Computed values

crystal  symmetry  theory  result
LiHSeO3  No. 19  r²SCAN  electron DOS effective mass 4.2 m_0; effective DOS N_c (T = 300 K) 2.1e+20 per cm³; CB1–CB2 separation 0.00 eV; m_h* 4.8 m_0; hole density-of-states effective mass 6.4 m_0; effective valence band density of states (300 K) 4.1e+20 per cm³
C9H7ClO2  No. 14  r2SCAN+rVV10  electron DOS effective mass 11 m_0; effective DOS N_c (T = 300 K) 9e+20 per cm³; CB1–CB2 separation 0.00 eV; m_h* 8.7 m_0; hole density-of-states effective mass 8.3 m_0; effective valence band density of states (300 K) 6e+20 per cm³
LiCoFeO4  No. 74  r2SCAN+U  electron DOS effective mass 2.5 m_0; effective DOS N_c (T = 300 K) 9.8e+19 per cm³; spacing of the two lowest conduction bands in the spin channel of the CBM 0.00 eV; m_h* 3.2 m_0; hole density-of-states effective mass 6.9 m_0; effective valence band density of states (300 K) 4.5e+20 per cm³
Cd2GeCl6  No. 162  r2SCAN+rVV10  electron DOS effective mass 0.59 m_0; effective DOS N_c (T = 300 K) 1.1e+19 per cm³; CB1–CB2 separation 0.44 eV; m_h* 1.4 m_0; hole density-of-states effective mass 1.4 m_0; effective valence band density of states (300 K) 4e+19 per cm³
HgRuBr2F4  No. 12  r2SCAN+rVV10  electron DOS effective mass 20 m_0; effective DOS N_c (T = 300 K) 2.3e+21 per cm³; spacing of the two lowest conduction bands in the spin channel of the CBM 0.29 eV; m_h* 10 m_0; hole density-of-states effective mass 12 m_0; effective valence band density of states (300 K) 1e+21 per cm³
Ni2CoO2(BO3)  Pbam  r2SCAN+U  electron DOS effective mass 1.7 m_0; effective DOS N_c (T = 300 K) 5.6e+19 per cm³; spacing of the two lowest conduction bands in the spin channel of the CBM 0.02 eV; energy distance to the bottom of the conduction band of opposite spin 0.15 eV; m_h* 1.9 m_0; hole density-of-states effective mass 1.2 m_0
Ag2V2O7  No. 43  r²SCAN  electron DOS effective mass 14 m_0; effective DOS N_c (T = 300 K) 1.4e+21 per cm³; spacing of the two lowest conduction bands in the spin channel of the CBM 0.00 eV; m_h* 8.8 m_0; hole density-of-states effective mass 11 m_0; effective valence band density of states (300 K) 8.9e+20 per cm³
alpha-FeSO4  Cmcm  r2SCAN+U  electron DOS effective mass 10 m_0; effective DOS N_c (T = 300 K) 8.2e+20 per cm³; spacing of the two lowest conduction bands in the spin channel of the CBM 0.04 eV; m_h* 10 m_0; hole density-of-states effective mass 17 m_0; effective valence band density of states (300 K) 1.7e+21 per cm³
Cs4GeS4  No. 137  r2SCAN+rVV10  electron DOS effective mass 1.2 m_0; effective DOS N_c (T = 300 K) 3.4e+19 per cm³; CB1–CB2 separation 0.01 eV; m_h* 2.5 m_0; hole density-of-states effective mass 6.4 m_0; effective valence band density of states (300 K) 4.1e+20 per cm³
BaHfTe3  No. 62  r2SCAN+rVV10  electron DOS effective mass 0.92 m_0; effective DOS N_c (T = 300 K) 2.2e+19 per cm³; CB1–CB2 separation 0.00 eV; m_h* 0.64 m_0; hole density-of-states effective mass 1.0 m_0; effective valence band density of states (300 K) 2.5e+19 per cm³
BaV(BO3)2  No. 148  r2SCAN+U  electron DOS effective mass 3.0 m_0; effective DOS N_c (T = 300 K) 1.3e+20 per cm³; spacing of the two lowest conduction bands in the spin channel of the CBM 0.00 eV; energy distance to the bottom of the conduction band of opposite spin 0.88 eV; m_h* 3.6 m_0; hole density-of-states effective mass 6.8 m_0
SrCaMnS3  No. 62  r²SCAN  electron DOS effective mass 0.74 m_0; effective DOS N_c (T = 300 K) 1.6e+19 per cm³; spacing of the two lowest conduction bands in the spin channel of the CBM 0.05 eV; m_h* 5.3 m_0; hole density-of-states effective mass 4.0 m_0; effective valence band density of states (300 K) 2e+20 per cm³
BaCe2AgS5  I4/mcm  r²SCAN  electron DOS effective mass 12 m_0; effective DOS N_c (T = 300 K) 1e+21 per cm³; spacing of the two lowest conduction bands in the spin channel of the CBM 0.00 eV; energy distance to the bottom of the conduction band of opposite spin 0.63 eV; m_h* 39 m_0; hole density-of-states effective mass 18 m_0
BaSeO3  No. 62  r²SCAN  electron DOS effective mass 7.2 m_0; effective DOS N_c (T = 300 K) 4.8e+20 per cm³; CB1–CB2 separation 0.00 eV; m_h* 3.1 m_0; hole density-of-states effective mass 4.6 m_0; effective valence band density of states (300 K) 2.5e+20 per cm³
RbTh2(PO4)3  No. 15  r²SCAN  electron DOS effective mass 20 m_0; effective DOS N_c (T = 300 K) 2.3e+21 per cm³; CB1–CB2 separation 0.00 eV; m_h* 4.3 m_0; hole density-of-states effective mass 5.6 m_0; effective valence band density of states (300 K) 3.3e+20 per cm³
Li2Cu3(SeO3)2(SeO4)2  No. 15  r²SCAN  electron DOS effective mass 15 m_0; effective DOS N_c (T = 300 K) 1.4e+21 per cm³; spacing of the two lowest conduction bands in the spin channel of the CBM 0.00 eV; m_h* 3.6 m_0; hole density-of-states effective mass 6.7 m_0; effective valence band density of states (300 K) 4.4e+20 per cm³
Cs2RbNdF6  No. 14  r²SCAN  electron DOS effective mass 0.50 m_0; effective DOS N_c (T = 300 K) 8.8e+18 per cm³; CB1–CB2 separation 1.20 eV; m_h* 9.6 m_0; hole density-of-states effective mass 29 m_0; effective valence band density of states (300 K) 3.9e+21 per cm³
SrAg2TiF8  No. 10  r²SCAN  electron DOS effective mass 5.6 m_0; effective DOS N_c (T = 300 K) 3.3e+20 per cm³; CB1–CB2 separation 0.16 eV; m_h* 9.4 m_0; hole density-of-states effective mass 13 m_0; effective valence band density of states (300 K) 1.1e+21 per cm³
RaVF6  No. 12  r2SCAN+U  electron DOS effective mass 9.3 m_0; effective DOS N_c (T = 300 K) 7.1e+20 per cm³; spacing of the two lowest conduction bands in the spin channel of the CBM 0.00 eV; energy distance to the bottom of the conduction band of opposite spin 0.72 eV; m_h* 18 m_0; hole density-of-states effective mass 7.9 m_0
C8H14K2O12  No. 14  r2SCAN+rVV10  electron DOS effective mass 17 m_0; effective DOS N_c (T = 300 K) 1.8e+21 per cm³; CB1–CB2 separation 0.00 eV; m_h* 8.9 m_0; hole density-of-states effective mass 8.6 m_0; effective valence band density of states (300 K) 6.3e+20 per cm³
KHgInCl6  No. 163  r2SCAN+rVV10  electron DOS effective mass 0.63 m_0; effective DOS N_c (T = 300 K) 1.3e+19 per cm³; CB1–CB2 separation 0.24 eV; m_h* 10 m_0; hole density-of-states effective mass 20 m_0; effective valence band density of states (300 K) 2.3e+21 per cm³
Na2CeNpCl8  No. 2  r2SCAN+U  electron DOS effective mass 11 m_0; effective DOS N_c (T = 300 K) 8.7e+20 per cm³; spacing of the two lowest conduction bands in the spin channel of the CBM 0.00 eV; energy distance to the bottom of the conduction band of opposite spin 0.86 eV; m_h* 42 m_0; hole density-of-states effective mass 11 m_0
CsNa2LaCl6  No. 146  r2SCAN+rVV10  electron DOS effective mass 47 m_0; effective DOS N_c (T = 300 K) 8.1e+21 per cm³; CB1–CB2 separation 0.03 eV; m_h* 6.1 m_0; hole density-of-states effective mass 18 m_0; effective valence band density of states (300 K) 1.9e+21 per cm³
CaB6O10  P21/c  r²SCAN  electron DOS effective mass 0.66 m_0; effective DOS N_c (T = 300 K) 1.3e+19 per cm³; CB1–CB2 separation 0.72 eV; m_h* 13 m_0; hole density-of-states effective mass 13 m_0; effective valence band density of states (300 K) 1.2e+21 per cm³